Simulation summary

Task: estimate the transition-state theory on HSE06-D3(BJ)//r2SCAN+rVV10 result for the reaction N-H* + HfCp(NMe2)3 → N-Hf(C5H5)(NMe2)2* + HNMe2 (HfCp(NMe2)3 = (cyclopentadienyl)tris(dimethylamido)hafnium) at a full inhibitor layer of butanal (bound by butanal → C4H8O*; 0.9 per nm²) on non-crystalline Si3N4 with 4.3 surface NH2 and 4.3 surface NH per square nanometer (1.16 nm² cell, gas at 10 Pa) (remark: not checked against measurements; its edge-sharing tetrahedra may be unusually reactive; one patch of a glass that a learned potential made; the slab has a lower form; with estimated vibrations).
Answer: Arrhenius activation energy at 250 °C, relative to the adsorbed state 0.72 eV, decadic logarithm of the rate coefficient in s⁻¹ for reaction out of the adsorbed state at 250 °C 4.1, decadic logarithm of the reverse reaction rate constant, k in s⁻¹, at 250 °C 8.6 and log10 of the reactive uptake coefficient at 250 °C -3.8

Task: estimate the transition-state theory on optB88-vdW//r2SCAN+rVV10 result for the reaction [C4H9S]* + MoCl5 → Cl* + [C4H9S]MoCl4 at a full inhibitor layer of butanethiol (bound by BuSH → C4H9S* + H*; 0.8 per nm²) on clean, unfunctionalized surface of amorphous HfO2 (1.19 nm² cell, gas at 10 Pa) (remark: not checked against measurements; one patch of a glass that a learned potential made; with estimated vibrations).
Answer: Arrhenius activation energy at 400 °C, relative to the adsorbed state 1.21 eV, decadic logarithm of the rate coefficient in s⁻¹ for reaction out of the adsorbed state at 400 °C 4.2, decadic logarithm of the reverse reaction rate constant, k in s⁻¹, at 400 °C 7.8, Arrhenius activation energy for product desorption into the gas phase at 400 °C 1.15 eV, lg(k_des/s⁻¹) for gaseous product desorption, T = 400 °C 10.0 and log10 of the reactive uptake coefficient at 400 °C 0.0

Task: estimate the transition-state theory on rev-vdW-DF2//r2SCAN+rVV10 result for the reaction SiMe3(NMe2) → C5H14NSi* + H* (by C-H scission, on the surface's metal atoms; SiMe3(NMe2) = (dimethylamino)trimethylsilane) on Ru(0001) with O adatoms occupying 25% of the hcp hollow sites in a (2×2) array (1.01 nm² cell, gas at 10 Pa) (remark: this method missed its lab check on sticking probabilities).
Answer: Arrhenius activation energy at 250 °C, relative to the adsorbed state 0.26 eV, decadic logarithm of the rate coefficient in s⁻¹ for reaction out of the adsorbed state at 250 °C 11.4, decadic logarithm of the reverse reaction rate constant, k in s⁻¹, at 250 °C 12.3 and log10 of the reactive uptake coefficient at 250 °C -0.1

Q: What does transition-state theory on r2SCAN+rVV10 give for the reaction O-H* + MoO2Cl2 → O-MoO2Cl* + HCl at a full inhibitor layer of (diethylamino)trimethylsilane (bound by SiMe3(NEt2) + H* → SiC3H9* + C4H11N; 2.8 per nm²) on amorphous SiO2 with 4.1 OH per nm² (1.45 nm² cell, gas at 10 Pa) (remark: not checked against measurements; one patch of a glass that a learned potential made; the slab has a lower form; with estimated vibrations)?
A: The Arrhenius activation energy at 400 °C, relative to the adsorbed state is 1.05 eV, the log10 of the forward prefactor in s⁻¹ at 400 °C, with the adsorbed state as the initial state is 11.4, the decadic logarithm of the rate coefficient in s⁻¹ for reaction out of the adsorbed state at 400 °C is 3.5, the decadic logarithm of the reverse reaction rate constant, k in s⁻¹, at 400 °C is 8.1 and the log10 of the reactive uptake coefficient at 400 °C is -10.5.

Q: What does transition-state theory on r2SCAN+rVV10 give for the reaction Mo(CO)6 → Mo(CO)5* + CO at a full inhibitor layer of 2,2,6,6-tetramethyl-3,5-heptanedione (enol) (bound by Hthd + OH* → C11H19O2* + H2O; 1.8 per nm²), less one molecule per cell, on amorphous Al2O3 with 7.2 OH per nm² (1.11 nm² cell, gas at 10 Pa) (remark: not checked against measurements; one patch of a glass that a learned potential made; the slab has a lower form; with estimated vibrations)?
A: The Arrhenius activation energy at 250 °C, relative to the adsorbed state is 1.12 eV, the log10 of the forward prefactor in s⁻¹ at 250 °C, with the adsorbed state as the initial state is 11.8, the decadic logarithm of the rate coefficient in s⁻¹ for reaction out of the adsorbed state at 250 °C is 0.9, the decadic logarithm of the reverse reaction rate constant, k in s⁻¹, at 250 °C is 6.0 and the log10 of the reactive uptake coefficient at 250 °C is -9.4.

Task: estimate the transition-state theory on optB88-vdW//r2SCAN+rVV10 result for the reaction Ti(NMe2)4 → C8H23N4Ti* + H* (by C-H scission; Ti(NMe2)4 = tetrakis(dimethylamido)titanium) on bare Co(0001) (0.84 nm² cell, gas at 10 Pa) (remark: r2SCAN+rVV10 missed its lab check on sticking probabilities; crowded by its periodic images; with estimated vibrations).
Answer: Arrhenius activation energy at 250 °C, relative to the adsorbed state 0.44 eV, decadic logarithm of the rate coefficient in s⁻¹ for reaction out of the adsorbed state at 250 °C 8.5, decadic logarithm of the reverse reaction rate constant, k in s⁻¹, at 250 °C 7.3 and log10 of the reactive uptake coefficient at 250 °C 0.0

Task: estimate the transition-state theory on rev-vdW-DF2//r2SCAN+rVV10 result for the reaction O-H* + RuCpEt(CO)2 → O-RuEt(CO)2* + CpH (RuCpEt(CO)2 = dicarbonyl(cyclopentadienyl)(ethyl)ruthenium) on TiN(111) with a full monolayer of O at the next-layer N lattice sites and 1/3 ML H bonded to O (0.93 nm² cell, gas at 10 Pa) (remark: this method missed its lab check on sticking probabilities; from a constrained structure, not a true saddle; with estimated vibrations).
Answer: Arrhenius activation energy at 250 °C, relative to the adsorbed state 1.62 eV, decadic logarithm of the rate coefficient in s⁻¹ for reaction out of the adsorbed state at 250 °C -4.0 and log10 of the reactive uptake coefficient at 250 °C -15.6

Task: estimate the transition-state theory on optB88-vdW//r2SCAN+rVV10 result for the reaction Ru(EtCp)2 → C14H17Ru* + H* (by C-H scission; Ru(EtCp)2 = bis(ethylcyclopentadienyl)ruthenium) on bare Mo(110) (1.12 nm² cell, gas at 10 Pa) (remark: r2SCAN+rVV10 missed its lab check on sticking probabilities; crowded by its periodic images; the adsorbed molecule has a nearly broken bond).
Answer: Arrhenius activation energy at 250 °C, relative to the adsorbed state 0.25 eV and decadic logarithm of the rate coefficient in s⁻¹ for reaction out of the adsorbed state at 250 °C 11.1

Task: estimate the transition-state theory on optB88-vdW//r2SCAN+rVV10 result for the reaction Ru(tmm)(CO)3 → Ru(tmm)(CO)2* + CO* (Ru(tmm)(CO)3 = tricarbonyl(trimethylenemethane)ruthenium) at a full inhibitor layer of acetylacetone (enol) (bound by Hacac → C5H7O2* + ½ H2; 2.7 per nm²) on bare Cu(111) (1.48 nm² cell, gas at 10 Pa) (remark: not checked against measurements; from a constrained structure, not a true saddle; the inhibitors move aside, over an unknown barrier; the top may be a constrained point on the way into the layer; with estimated vibrations).
Answer: Arrhenius activation energy at 250 °C, relative to the adsorbed state 0.94 eV, decadic logarithm of the rate coefficient in s⁻¹ for reaction out of the adsorbed state at 250 °C 3.0, decadic logarithm of the reverse reaction rate constant, k in s⁻¹, at 250 °C 2.8 and log10 of the forward rate per site in s⁻¹ at 250 °C, ignoring the reverse reaction -6.7

Q: What does transition-state theory on rev-vdW-DF2//r2SCAN+rVV10 give for the reaction SiH3(NiPr2) → SiH2(NiPr2)* + H* (SiH3(NiPr2) = (diisopropylamino)silane) at a full inhibitor layer of (dimethylamino)trimethylsilane (bound by SiMe3(NMe2) → SiC5H14N* + ½ H2; 2.0 per nm²), less one molecule per cell, on bare W(110) (1.48 nm² cell, gas at 10 Pa) (remark: not checked against measurements; with estimated vibrations)?
A: The Arrhenius activation energy at 250 °C, relative to the adsorbed state is 0.04 eV, the decadic logarithm of the rate coefficient in s⁻¹ for reaction out of the adsorbed state at 250 °C is 12.6, the decadic logarithm of the reverse reaction rate constant, k in s⁻¹, at 250 °C is 9.2 and the log10 of the reactive uptake coefficient at 250 °C is 0.0.

Task: estimate the transition-state theory on ωB97M-V//r2SCAN+rVV10 result for the reaction O-H* + Ru(EtCp)2 → O-Ru(EtCp)* + EtCpH (Ru(EtCp)2 = bis(ethylcyclopentadienyl)ruthenium) at a full inhibitor layer of trimethoxy(propyl)silane (bound by Si(nPr)(OMe)3 + H* → SiC5H13O2* + CH4O; 2.3 per nm²), less one molecule per cell, on hydroxylated (-111) surface of monoclinic ZrO2, with 4.5 bridging OH groups per nm² (1.33 nm² cell, gas at 10 Pa) (remark: not checked against measurements; with estimated vibrations).
Answer: Arrhenius activation energy at 250 °C, relative to the adsorbed state 3.29 eV, decadic logarithm of the rate coefficient in s⁻¹ for reaction out of the adsorbed state at 250 °C -19.2, decadic logarithm of the reverse reaction rate constant, k in s⁻¹, at 250 °C 8.2 and log10 of the reactive uptake coefficient at 250 °C -25.1

Task: estimate the transition-state theory on rev-vdW-DF2//r2SCAN+rVV10 result for the reaction MoO2Cl2 → MoO2Cl* + Cl* at a full inhibitor layer of aniline (bound by aniline → C6H6N* + H*; 4.5 per nm²) on bare TiSi2 (C54) (001) (1.57 nm² cell, gas at 10 Pa) (remark: not checked against measurements; from a constrained structure, not a true saddle; the slab has a lower form; the top may be a constrained point on the way into the layer; with estimated vibrations).
Answer: Arrhenius activation energy at 400 °C, relative to the adsorbed state 0.97 eV, decadic logarithm of the rate coefficient in s⁻¹ for reaction out of the adsorbed state at 400 °C 4.9 and log10 of the forward rate per site in s⁻¹ at 400 °C, ignoring the reverse reaction -6.0